DFT results

1. tetragonal MgRuSn4 (I4/mcm), neutral V_Mg defect, 24-atom cell, from the pure elements: SevenNet-l3i5 (machine-learned potential) E_f 0.54 eV
2. monoclinic ZrTiP2Cl2 (Pm), two-dimensional structure, 2 layers: HSE06 (remark: doubtful) electron affinity χ 5.07 eV
3. theta-Al2O3 (C2/m), neutral V_Al defect (6-fold site), 30-atom cell: PBE0 theoretical widest DOS gap near the Fermi level EF 4.966 eV, theoretical occupied-unoccupied gap 1.412 eV, total spin magnetic moment of the cell 3 Bohr magnetons, maximum site-projected spin moment 0.640 Bohr magnetons [lab value: undoped Al2O3 (θ, C2/m): band gap = 7.4 eV]
4. monoclinic HfO2 (P21/c), (001) surface, 7.9 Å film: PBE electron affinity χ 2.85 eV [lab value: HfO2 (phase not stated): electron affinity = 2.5 eV]